Computed values

1. gas-phase dissociative electron attachment e⁻ + BH3(NHMe2) → BH2(NHMe2) + H⁻: B2GP-PLYP-D3(BJ)//ωB97X-D3(BJ) (remark: not checked against measurements) 0 K thermochemical threshold energy 3.74 eV
2. dissociative attachment process e + CH$_{2}$FCH=CH$_{2}$ → H⁻ + CH$_{2}$FCCH$_{2}$ in the gas phase, parent molecule: 3-fluoropropene: B2GP-PLYP-D3(BJ)//ωB97X-D3(BJ) (remark: not checked against measurements) 0 K thermochemical threshold energy 4.07 eV
3. electron-impact fragmentation of C$_{2}$F$_{3}$Cl gas into the cation CF$_{2}$CCl⁺ and the atomic anion F⁻, parent molecule: chlorotrifluoroethylene: r²SCAN-D4//ωB97X-D3(BJ) (remark: not checked against measurements; a ground state's spin is unsure) 0 K thermochemical threshold energy 11.10 eV
4. the gas-phase dissociative electron attachment e⁻ + HfCl4(thf) → HfCl3(thf)⁻ + Cl, thf: tetrahydrofuran: ωB97M-V//ωB97X-D3(BJ) (remark: not checked against measurements) 0 K thermochemical threshold energy 4.45 eV